Computed values

When K2NaAlBi2 in #72 is calculated with r2SCAN+rVV10, the magnetic moment is 0.00 μB per atom.
We ran r2SCANh on LaAgTi2O6 in #65 (remark: without LO-TO splitting) and found that its highest phonon wavenumber at q = 0 (without LO–TO splitting) is 839 cm^-1.
When Ba3CaTe2S3 in #176 (temperature: 600, bands: hse06, carriers: electrons, doping: 19) is calculated with AMSET without the carriers' screening of phonons (r2SCAN's bands fitted to HSE06's, with spin-orbit coupling), the n-type Seebeck coefficient S (10¹⁹ cm⁻³, 600 K, AMSET) is -440 μV K⁻¹, the AMSET-calculated power factor (PF) at 600 K, maximised over electron concentration is 28.6 μW/(cm K²), the maximum n-type power factor along the best axis at 600 K (AMSET) is 85.8 μW/(cm K²), the AMSET peak σS² along the most favourable axis divided by σS² along the least favourable axis at equal n-type doping and 600 K is 1000 and the peak n-type ZT at 600 K with an assumed lattice thermal conductivity is 1.07.
We ran r2SCAN meta-GGA on Al8Si15As9 in #115 and found that its formation energy is -0.28 eV/atom.